Computed values

Compound & Space group & Case & Method & Remark & Result \\
\hline
As2 Ba1 O8 Ti1 & No. 12 & arsenic-site germanium, 1 in 8 & N12 & doubtful & calculated widest DOS gap near the Fermi level E_F 2.108 eV \\
Zr2Pd9Ge & P4/mmm & Sc substituting for Zr, 1 in 4 & AM05 & doubtful: the average over energy may be far from the value at the Fermi level itself, and can even change the other way & DOS within ~0.4 eV of E_F 0.270 states/eV per atom \\
Hg2 S3 Se1 Zn2 & No. 8 & - & TM & doubtful: it includes the strain energy of another functional's geometry & formation energy per atom -0.40 eV/atom \\
Rh12 Sb3 V1 & No. 229 & - & r2SCAN & - & DOS within ~0.4 eV of E_F 0.610 states/eV per atom; mixing enthalpy with respect to Pm-3m VRh3 and Pm-3m SbRh3 1.886 meV/atom \\